{"formula": "θ-aluminum oxide", "sg": "C2/m", "case": "vacancy-nitrogen pair (VAl–NO), charge -2, spin 1, on the Al site with 4 O at a mean 1.77 Å and the O site with 3 Al at a mean 1.83 Å, about Cs symmetry, nucleus: Al with 6 O at 1.81 to 2.08 Å, part of the defect, 6.33 Å from the atom with the most spin", "xc": "HSE", "remark": "the isotropic part lacks core polarization", "smallest-magnitude principal component of A(²⁷Al) [MHz]": -0.07, "aluminum-27 A-tensor principal value ranked second by magnitude [MHz]": -0.07, "largest-magnitude principal component of A(²⁷Al) [MHz]": 0.14}
{"formula": "a-InGaZnO4 (cooling rate 3 K/ps)", "case": "O atom (bonded to 1 In and 2 Ga; 2.99 Å from the defect) at an O vacancy holding one H (charge -1; as H on metal; the missing O was bonded to 2 Ga and 2 Zn; nearest metals Ga at 1.6 Å, Zn at 1.7 Å, Zn at 2.0 Å, Ga at 2.5 Å and Zn at 3.4 Å)", "xc": "r²SCAN", "remark": "such values missed their lab check; a learned potential made the glass; it may ionize in a larger cell; metals trap two of the electrons, and in HSE06 such forms are almost never as stable as charge +1", "NQCC C_Q for ¹⁷O [MHz]": 5.09, "quadrupole asymmetry parameter η": 0.59}
{"formula": "ferroelectric orthorhombic hafnia", "case": "vacancy-carbon pair (VO–CO), charge +3, spin 1/2, on the O site with 3 Hf at a mean 2.10 Å and the O site with 4 Hf at a mean 2.18 Å, about C1 symmetry, nucleus: O with 1 C at 1.40 Å and 3 Hf at 2.07 to 2.61 Å, 1.4 Å from the atom with the most spin", "xc": "r2SCAN on HSE06 geometries", "remark": "the electron may be partly the host's own; in a test radical the isotropic part was over 25% off the all-electron value", "¹⁷O isotropic hyperfine coupling constant [MHz]": -22.6, "¹⁷O anisotropic HFCC A_aniso (A∥ = A_iso + 2A_aniso) [MHz]": -16.9}
{"formula": "InAlP2", "sg": "P-4m2", "case": "Ru on In's site", "xc": "r²SCAN", "remark": "this charge state isn't settled", "QTAIM charge of the Ru atom with the defect in the -1 charge state [e]": 0.19, "QTAIM charge of the Ru atom with the defect in the -2 charge state [e]": 0.14}
{"formula": "the aqueous reaction H3PO4 + SiF3(OGa(OH)2(H2O)) → SiF3(OP(O)(OH)2) + Ga(OH)3(H2O)", "case": "undissociated molecules at 1 mol/L in pure water, no explicit solvent", "xc": "ωB97M-V/C-PCM//B3LYP-D4", "remark": "checked against only a few measurements", "ΔG_rxn at 25 °C [kJ/mol]": 46.1}
{"formula": "unpassivated Pt(111) surface", "case": "reaction Et* + H* → C2H6 (ligand's removal by adsorbed hydrogen; following C2H6 → Et* + H*), 1.07 nm² surface cell", "xc": "r2SCAN+rVV10", "remark": "its electronic state is in doubt", "zero-point vibrational energy correction to the barrier height [eV]": 0.00, "zero-point vibrational contribution to the energy of reaction to the separated products [eV]": 0.13}
{"formula": "gas-phase formation of Si(CH3)3(NHNH2) and CH4 from Si(CH3)4 and N2H4 by protonolysis", "xc": "ωB97M-V//ωB97X-D3(BJ)", "Eckart tunnelling correction κ for the highest-energy TS at 100 °C": 1.5, "Eckart tunnelling correction κ for the highest-energy TS at 200 °C": 1.3, "Eckart tunnelling correction κ for the highest-energy TS at 300 °C": 1.2, "Eckart tunnelling correction κ for the highest-energy TS at 400 °C": 1.1}
{"formula": "bare (0001)-oriented β-Si3N4 surface", "case": "surface N atom (bonded to 2 Si, and to Hf of the adsorbate; 0.2 Å below the adsorbate-free surface's top heavy atom; one of 3 alike) beside intact adsorbed HfCp(NMe2)3, adsorbed at an areal density of 0.67/nm²", "xc": "r2SCAN ΔSCF on r2SCAN+rVV10 geometries", "remark": "its lab check passed, but had no case like this; the surface is metastable, as it has a lower form; partly dissociated, with a bond stretched by over 18%; at best metastable, as a reacted form is lower", "N 1s BE (vs. E_vac of the adsorbate-free surface, one-point calibration to experiment) [eV]": 401.95, "XPS chemical shift of N 1s from the substrate component [eV]": -0.69, "initial-state term of ΔEB(N 1s) relative to the substrate line [eV]": -0.31, "N 1s core-level shift from the substrate line (final-state part only) [eV]": -0.38}
{"formula": "aqueous [WOCl2(OH)2(H2O)]⁻/[WCl2(OH)4]²⁻ couple", "xc": "ωB97M-V/SMD//B3LYP-D4 with no outer waters and a literature proton hydration energy", "remark": "this method missed its lab check; the method's mean absolute error on like measurements is 0.49 V", "standard reduction potential vs. SHE [V]": -1.10}
{"formula": "amorphous Ga2O3", "case": "Ga atom (bonded to 5 O; 3.74 Å from the defect) at an O vacancy (charge +2; the missing O was bonded to 3 Ga; nearest metals Ga at 2.2 Å, Ga at 2.5 Å, Ga at 2.5 Å, Ga at 3.0 Å and Ga at 3.6 Å)", "xc": "r²SCAN", "remark": "such values missed their lab check; a learned potential made the glass; the sign means little, as η is near 1", "⁷¹Ga quadrupolar coupling constant C_Q [MHz]": -5.6, "quadrupole asymmetry parameter η": 0.93}
{"formula": "reaction H2O* + O* → 2 OH* on Si-terminated TaSi2(10-12) precovered with 11.8 O per nm²", "case": "surface cell area 1.53 nm²", "xc": "optB88-vdW//rev-vdW-DF2", "remark": "the same calculation in rev-vdW-DF2 missed its lab check on clean surfaces' barriers; the surface itself rearranges; the layer rearranges into a lower form than its reference; the layer has a lower arrangement that the search missed; the barrier may be too low, as DFT didn't follow the whole path", "activation energy relative to the separately adsorbed reactants [eV]": 0.43, "reverse reaction barrier with respect to separately adsorbed products [eV]": 2.59}
{"formula": "a-SiC:H (42 at.% H, Si40C44H60)", "case": "reaction Si-CH3 + CH3OH → Si-OCH3 + CH4 of one molecule with one Si-CH3 bond, single typical site, bond length 1.86 Å, first shell of target Si: 4 C, of leaving C: 3 H and 1 Si, angles to the bond at C: 107°, 113°, 114°", "xc": "r2SCAN on r2SCAN+rVV10 geometries", "remark": "not checked against measurements; the glass is a bond-switching model", "energy of the pre-reaction complex relative to the gas-phase molecule and the bare glass [eV]": 0.63}